| formula | case | method | remark | result |
|---|---|---|---|---|
| bare a-Al2O3 | ligand transfer O* + Hacnac → O-H* + acnac* (acnac = 4-iminopent-2-en-2-olate), which hands acnac to a top Al atom (originally bonded to 3 O), 1.11 nm² surface cell | ωB97M-V//r²SCAN+rVV10 | not checked against measurements; one patch of a glass that a learned potential made | E_ads before reaction (negative = bound) -2.18 eV; energy change from the separated reactants to the product -2.50 eV; ΔE_rxn (reactants at infinite separation → product, lowest-energy surface found) -2.87 eV |
| initially bare monoclinic HfO2(-111), after adding 10.7 HF per nm² | one impact of a neutral 25 eV Ar atom, incident along the surface normal, aim point 0.1 Å from the topmost Hf, trajectory 1.08 Å from one F (1.5 Å above the top) and 1.79 Å from another F (0.9 Å above the top), T = 0 K | r²SCAN molecular dynamics | not checked against measurements; the total energy wasn't well conserved; one trajectory, not a mean | final kinetic energy of the scattered Ar atom 4.71 eV; scattered Ar energy normalized to its incident energy 18.9 %; kinetic energy of the HF ejected from the front 0.51 eV; rotational and vibrational kinetic energy of the HF ejected from the front (as it comes clear) 0.06 eV |
| bare β-Ga2O3 (010) surface | C atom (bonded to H and 2 C; one of 4 alike) of intact adsorbed HfCp(NMe2)3, surface coverage 0.73 nm⁻² | r²SCAN ΔSCF on r²SCAN+rVV10 geometries | its lab check passed, but had no case like this; the surface is metastable, as it has a lower form; partly dissociated, with a bond stretched by over 18%; a bond of the surface opens | E_B(C 1s) (adsorbate-free surface E_vac = 0, calibrated to one experimental line) 289.28 eV |
| 2H-aluminium nitride | titanium atom occupying an aluminum lattice site, charge -1, spin 1, about C3v symmetry, nucleus: Ti with 4 N at 2.07 to 2.22 Å, part of the defect and with the most spin | HSE06 hybrid DFT | transition-metal guests' couplings missed their lab check; much of the isotropic part may be the PAW potential's error; the orbital term is left out, and may be large | isotropic part of the ⁴⁷Ti hyperfine tensor 32.5 MHz |
| amorphous InGaO_x (In/Ga = 1/2) | O atom (neighbours Ga at 1.85 Å (which has 5 O), Ga at 1.98 Å (5 O), In at 2.23 Å (6 O)), melt-quench model no. 7, without defects, 1 eV smearing, energy calibration from the experimental ZnO peak position | LAK with a full core hole on r²SCAN geometries | not checked against measurements; a learned potential made the glass | O K-edge absorption intensity at the top of peak 1 of 5 (as a cross section) 0.89 Mb; O K-edge absorption cross section at the 2nd of 5 peaks 0.87 Mb; O K-edge absorption cross section at the 3rd of 5 peaks 0.61 Mb; O K-edge NEXAFS peak height (absolute cross section, 4th of 5 peaks) 0.60 Mb; O K-edge NEXAFS peak height (absolute cross section, 5th of 5 peaks) 0.40 Mb |
| Si2H6(ads) on the mixed Ni–Si termination of NiSi(010) (unit cell edges b < a < c) | - | rev-vdW-DF2 | an adsorbate has partly split | change in zero-point vibrational energy (ZPVE) upon adsorption 0.03 eV; net charge of the adsorbed species by Bader analysis 0.13 e; ΔWF on adsorption, 1.16 nm² per adsorbate -0.14 eV |
| the aqueous half-reaction [Sn(C6H5O7)(OH)3]²⁻ + 2 H⁺ + 2 e⁻ ⇌ [Sn(C6H4O7)(H2O)]²⁻ + 2 H2O | ligand, in any protonation state: citrate | r²SCAN-D4/SMD//B3LYP-D4 with no outer waters | the same calculation in ωB97M-V/SMD missed its lab check; the method's mean absolute error on like measurements is 0.26 V | standard reduction potential on the SHE scale 0.02 V |
| Zr(C2H4)Cp2Cl adsorbed on Al-terminated D023-ZrAl3(110) | - | rev-vdW-DF2 | - | shortest C–Al bond length between adsorbate and surface 2.08 Å; shortest Cl–Al bond length between adsorbate and surface 2.38 Å; max. Zr-C bond length (adsorbate) 2.56 Å; longest C-C bond length in the adsorbate 1.49 Å; Zr-Cl bond length of the adsorbed species 2.73 Å |